Calculated properties

We ran r2SCAN+rVV10 on an individual Si atom on an uncovered TiN(100) substrate and found that its d(ad–N), shortest, most stable site is 1.80 Å, its adatom height at the lowest-energy site, relative to the outermost atom of the clean surface is 1.64 Å, its Bader charge at the preferred adsorption site is 0.08 e and its magnitude of the adatom's Hirshfeld magnetic moment (spin only) at the lowest-energy site is 0.00 μB.
When an individual C atom on an uncovered AlN(10-10) substrate is calculated with r2SCAN+rVV10, the adatom–N bond length (shortest) at the lowest-barrier diffusion transition state is 1.73 Å, the perpendicular height at the transition state for the most favourable hop, referenced to the clean surface's highest atom is 0.69 Å, the Bader charge in the transition state (TS) of the easiest hop is -0.75 e and the absolute value of the Hirshfeld-projected spin moment on the adatom, easiest-hop TS is 0.00 μB.